| Formula | Space group | Case | observed | Theory | Remark | Result |
|---|---|---|---|---|---|---|
| Ga₃PAs₂ | P3m1, no. 156 | - | - | PBE | - | elastic tensor component C33 139.8 GPa; elastic tensor component C44 38.99 GPa; ν_VRH 0.226; HV (empirical estimate) 6.623 GPa; polycrystalline P-wave velocity 5.111 km s⁻¹; polycrystalline transverse sound velocity 3.042 km s⁻¹ |
| InCu₂ScO₄ | P-3m1, no. 164 | under biaxial strain of -1% in the (0001) plane | - | GW (G₀W₀@PBE) | - | calculated VBM–CBM gap 1.81 eV |
| KNaSbNbO₆ | F-43m, no. 216 | +3% biaxial (110) strain at constant perpendicular cell length | - | PET-OMAD-S (machine-learned potential) | - | elastic strain energy 26.14 meV/atom; ⟨σ∥⟩ (tension positive) 10.45 GPa |
| CuLi₄AsF₃ | P6/mmm, no. 191 | under 4.5 GPa | - | PBE | - | density of states N(E) averaged over approximately EF ± 0.2 eV 0.429 states/eV per atom |
| ZnLi₂OSe | P4/mmm, no. 123 | - | - | PBE | without LO-TO splitting | highest-frequency Γ mode without LO–TO splitting 490 1/cm |
| Ti₂ScHfSi₄ | Pm, no. 6 | - | - | PBEsol | - | average volume per atom 15.8 Å3/atom |
| H2CdSiO4 | Pm | - | - | PBEsol | - | crystallographic density Dx 5.222 g/cm^3; mean nearest-neighbour distance 1.385 Å; a-axis lattice constant 4.514 Å; unit cell dimension b 2.888 Å; length of lattice vector c 5.042 Å; β (conventional cell) 92.37 degrees |
| LuGaO₃ | Cm, no. 8 | - | - | PBE | doubtful: the cells may differ in a second way, such as a distortion that only some of them made, so their differences needn't come from the stated change | formation energy from the elements -2.68 eV per atom |
| In3GaSe4 | P3m1 | -1% biaxial strain in the (0001) plane | - | PET-OMat-S+D3(BJ) (machine-learned potential) | - | elastic strain energy 1.485 meV/atom; ⟨σ∥⟩ (tension positive) -0.875 GPa |
| wurtzite GaSb | P63mc | - | - | PET-OMat-S (machine-learned potential) | - | average volume per atom 30.0 Å3/atom |
| Cr₉Ag₂O₁₉ | C2/m, no. 12 | - | - | r²SCAN | - | magnetization M 0.60 μ_B/atom |
| WTaTi | Imma, no. 74 | - | - | PBEsol | - | formation energy from the elements -0.01 eV per atom |
| PbSnLi₂I₆ | P4/m, no. 83 | - | - | PBE | - | average volume per atom 44.8 Å3/atom |
| AlInN₂ | P3m1, no. 156 | -1% uniaxial strain parallel to [0001] | - | WC | - | elastic strain energy 1.191 meV/atom; σ (uniaxial, tension positive) -2.788 GPa |
| zircon-type HfSiO₄ | - | [110]–[001] shear strain: +3% | - | PET-OMAD-S (machine-learned potential) | - | elastic strain energy 3.240 meV/atom; shear stress 3.234 GPa |
| Cu₄ClI₃ | Cm, no. 8 | - | - | PBEsol | - | orientationally averaged effective hole mass (harmonic average) 0.465 m₀ |
| Mo₃PtTe₈ | Pmm2, no. 25 | - | - | r²SCAN+SOC | - | density of states N(E) averaged over approximately EF ± 0.4 eV 0.372 states/eV per atom |
| NiNa₂O₂ | Cmc2₁, no. 36 | - | - | r²SCAN0 | - | calculated min. direct gap 4.960 eV |
| Li₃Te₄TaO₁₂ | P1, no. 1 | under biaxial strain of -2.25% in the (001) plane | - | PBE | - | calculated VBM–CBM gap 2.98 eV |
| Cu₂NiCo₂ | R3m, no. 160 | under biaxial strain of -0.5% in the (0001) plane | - | PBEsol | - | density of states N(E) averaged over approximately EF ± 0.2 eV 0.756 states/eV per atom; DOS spin polarization near EF -54.00 %; maximum local spin moment 1.600 μ_B; elastic strain energy 0.784 meV/atom; ⟨σ∥⟩ (tension positive) -2.306 GPa |
| Sn₃Si₅ | R3m, no. 160 | - | - | GFN1-xTB (tight binding) | - | wavenumber of the lowest-lying optical phonon at the Brillouin zone centre (negative if imaginary) 30.99 1/cm |
| Ni₂FeAg₃O₆ | C2/m, no. 12 | - | - | PBE+U | - | average volume per atom 11.5 Å3/atom |
| NbAlPb₂O₆ | P4/mmm, no. 123 | under biaxial strain of +3.6% in the (110) plane | - | PBEsol | - | elastic strain energy 30.25 meV/atom; ⟨σ∥⟩ (tension positive) 10.83 GPa |
| GaAl3N4 | P3m1 | - | - | r²SCAN | - | orientationally averaged effective hole mass (harmonic average) 0.731 m₀ |
| TiHfCSi | R3m | - | - | PBEsol | - | formation energy from the elements -0.76 eV per atom |
| tetragonal GeO₂ | - | [110]–[001] shear strain: +4.5% | - | PBE | - | mean nearest-neighbour distance 1.884 Å; shortest O–neighbor distance in the first coordination shell 1.867 Å; longest center-to-vertex distance in the O coordination polyhedron 1.950 Å |
| AlPtMo₆ | Pm-3, no. 200 | - | - | EAM (force field) | - | average volume per atom 16.2 Å3/atom |
| tetragonal NaNbO3 | P4/mbm | - | a = 5.564, c = 3.943 Å (phase II, tetragonal, 873 K); NaNbO3 (orthorhombic, Pbcm): density = 4.55 g/cm³ | LDA | - | crystallographic density Dx 4.732 g/cm^3; mean nearest-neighbour distance 2.062 Å; a-axis lattice constant 5.410 Å; length of lattice vector c 3.930 Å; minimum Nb–neighbor distance d_min 1.965 Å |
| GeHf₂N₄ | Pm, no. 6 | - | - | HSE06@PBE | - | calculated min. direct gap 2.759 eV |
| GaInSc₂O₆ | P-6m2, no. 187 | - | - | rSCAN | - | orientationally averaged effective hole mass (harmonic average) 1.287 m₀ |
| TaTi | P4/mmm, no. 123 | - | - | LDA | - | average volume per atom 16.7 Å3/atom |
| Ta₃Ca₂NaO₁₀ | P4/mmm, no. 123 | - | - | PBE | - | formation energy from the elements -2.82 eV per atom |